Simulation summary

Rb2TiBr6 [Fm-3m], Sb substituting for Ti, 1 in 4 / r2SCAN / net spin magnetic moment per cell 1 μB / maximum local spin moment 0.177 μB
MgC2 [P42/mnm], Br substituting for Mg, 1 in 16 / PBEsol / net spin magnetic moment per cell 0.998 μB / maximum local spin moment 0.348 μB
cesium potassium gold antimonide (CsK₃Au₂Sb₂) [No. 6], neutral K vacancy (VK) (site 2 of 3), 32-atom cell / r2SCAN+D3(BJ) / net spin magnetic moment per cell 1 μB / maximum local spin moment 0.085 μB
calcium cobalt oxide (Ca₅CoO₆) [No. 12], neutral interstitial H atom (Hᵢ), 36-atom cell / LDA / net spin magnetic moment per cell 8 μB / maximum local spin moment 2.473 μB